With r2SCAN+rVV10, we obtain for LuAlO3 [Pnma] a mean atomic volume of 9.8 Å^3/atom.

Calculations on Cu$_2$BeSiTe$_4$ [I$\bar{4}$2m] with Boltzmann equation in r2SCAN yield an off-diagonal fraction κ$_{OD}$/κ$_L$ at 300 K (BTE, r2SCAN) of 0.63 %, a ratio of largest to smallest principal lattice thermal conductivity at 300 K from the phonon Boltzmann equation at the r²SCAN level of 1.29, a lowest directional κ$_L$ at 300 K (r2SCAN) of 11.2 W m-1 K-1, a ⟨Γ/ω⟩ (phonon BTE, r2SCAN, 300 K) of 0.90 % and a BTE-calculated mean phonon thermal conductivity κ$_{ph}$ at 300 K using the r²SCAN functional of 13.35 W m-1 K-1.

Calculations on Mn$_2$InCr$_3$Se$_8$ [R$\bar{3}$m] with PBEsol yield a calculated minimum direct band gap of 0.17 eV.

Calculations on HgGa$_4$Sb$_4$Te [Cm] (temperature: 600, bands: hse06, doping: 19) with r2SCAN's bands fitted to HSE06's (with spin-orbit coupling) yield an E$_g$ used (HSE06+SOC, < 0 for band overlap) of 0.38 eV.

With rev-vdW-DF2, we obtain for CdSbP [R3m] a mean atomic volume of 23.5 Å^3/atom.

With LDA, we obtain for Ca3NiSn3 [C2/m] a modulus of rigidity (G) of 31 GPa and a Young's modulus of 78 GPa.

Calculations on AsTeSe$_2$ [P1] with G₀W₀@r2SCAN yield an onset energy of fast electron-initiated impact ionization (G0W0) of 4.93 eV, a calculated G₀W₀ QP energy gap taken as input to the ionization rates of 3.21 eV and a one-shot GW lifetime of electrons 15 eV above the bottom of the conduction band of 0.57 fs.

With r2SCAN, we obtain for lanthanum yttriate [R3c] a modulus of rigidity (G) of 57 GPa and a Young's modulus of 149 GPa.

Calculations on Co$_7$Ir [P$\bar{6}$m2] with r2SCAN yield a net magnetization of 1.65 μ_B/atom.

Calculations on SrGa3Ge [I4mm] with r2SCAN+rVV10 yield a bulk elastic modulus of 60 GPa.

With r2SCAN+rVV10, we obtain for Pd$_3$Pb$_2$Sb [P6$_3$/mmc] a bulk elastic modulus of 108 GPa.

With r2SCAN, we obtain for ditantalum carbide [P$\bar{3}$1m] a bulk elastic modulus of 283 GPa.

Calculations on BaTi4O9 [Pmmn] with Boltzmann equation in the hybrid HSE06 yield a fractional contribution of the wave-like channel to κ$_{ph}$ at T = 300 K (BTE, HSE06 force constants) of 31.85 %, a highest-to-lowest directional ratio of lattice thermal conductivity κ$_l$ at 300 K obtained by solving the BTE with HSE06 of 2.18, a HSE06 lattice thermal conductivity along the least conductive direction at 300 K of 1.54 W m-1 K-1, a HSE06 mean relative line width of the phonon modes at 300 K from the Peierls-Boltzmann equation of 4.42 % and an average lattice thermal conductivity at 300 K from the Boltzmann transport equation (HSE06) of 2.27 W m-1 K-1. Measurements on BaTi4O9 (Pmmn) find a thermal conductivity of 0.02 W/(cm K) (ceramic, 298 K).

Calculations on CuAuS [Cmcm] with r2SCAN's bands fitted to HSE06's (with spin-orbit coupling) yield a bandgap of the input band structure (HSE06 with SOC) of 1.68 eV.

Calculations on VPd [P4/mmm] with r2SCAN yield a mass per unit volume of 9.02 g/cm3, an energy relative to the most stable decomposition products of 37 meV/atom, a cohesive energy (E$_{coh}$) of 4.61 eV per atom and a N(E$_F$) of 1.09 per eV per atom.

Calculations on Pd$_2$Se$_3$ [Pmmn] with r2SCAN+rVV10 yield a net magnetization of 0.00 μ_B/atom.

With r2SCAN, we obtain for hexagonal Al$_4$SiC$_4$ (temperature: 300, grain: 1) a c-axis lattice thermal conductivity at 300 K from the Boltzmann transport equation with r2SCAN of 20.23 W m-1 K-1.

Calculations on Sr4CaGe3 [I4/mcm] with r2SCAN yield a mean atomic volume of 31.9 Å^3/atom.

Calculations on Gd2MgNi2 [P4/mbm] with r2SCAN yield a mass per unit volume of 7.40 g/cm3, an energy relative to the most stable decomposition products of -2 meV/atom, a cohesive energy (E$_{coh}$) of 4.09 eV per atom and a N(E$_F$) of 0.67 per eV per atom.

Calculations on La3B2N3 [P2/m] with r2SCAN yield a Λ$_{50}$ at 300 K (phonon BTE, r2SCAN) of 20.9 nm and a four-phonon scattering fraction for heat-carrying modes at 300 K from the Boltzmann transport equation with r2SCAN of 9.7 %.

Calculations on Ti5In2Sn [I4/mmm] with r2SCAN yield a CIELAB a* − b* of -3.6.

Calculations on CaPdGa(201) [Pnma] with r2SCAN yield a work function φ of 3.22 eV.

Calculations on TlBa2NbO6 [C2/m] with r2SCAN yield a mass per unit volume of 7.41 g/cm3, an energy relative to the most stable decomposition products of -28 meV/atom and a cohesive energy (E$_{coh}$) of 5.57 eV per atom.

With r2SCAN, we obtain for Pt$_2$AuPb$_4$(10$\bar{1}$7) [R$\bar{3}$m] a work function φ of 4.07 eV.

Calculations on ZrAl3-type Pd$_3$In(116) [I4/mmm] with r2SCAN yield a work function φ of 4.67 eV.

Calculations on Sc$_5$SeS$_5$ [C2/m] with r2SCAN yield a mass per unit volume of 3.57 g/cm3, an energy relative to the most stable decomposition products of 42 meV/atom, a cohesive energy (E$_{coh}$) of 5.52 eV per atom and a N(E$_F$) of 0.37 per eV per atom.

With r2SCAN+rVV10, we obtain for the (013) surface of K3In4Bi4 [Immm] a work function φ of 3.08 eV.

With r2SCAN's bands fitted to HSE06's (with spin-orbit coupling), we obtain for BiMgO$_3$ [R3] a bandgap of the input band structure (HSE06 with SOC) of 1.97 eV.

Calculations on distorted infinite-layer CaFeO$_2$ with r2SCAN+U yield a phonon mean free path at 50% cumulative lattice thermal conductivity at 300 K (BTE, r2SCAN+U) of 26.3 nm and a 4-phonon to total scattering rate ratio τ$_{4ph}$⁻¹/τ$_{tot}$⁻¹ for heat-carrying modes (phonon BTE, r2SCAN+U, 300 K) of 5.3 %.

Calculations on Ca$_2$InRuO$_6$ [C2/m] with HSE06 yield a calculated band-gap energy of 2.42 eV.

Calculations on Hf3ZrN4 [R-3m] with r2SCAN with the coupling to phonons yield an electronic heat capacity coefficient γ$_{el}$ (r2SCAN functional) of 10.51 mJ/(mol K²).

Calculations on Li2ZnSi [P63/mmc] with r2SCAN yield a modulus of rigidity (G) of 46 GPa and a Young's modulus of 105 GPa.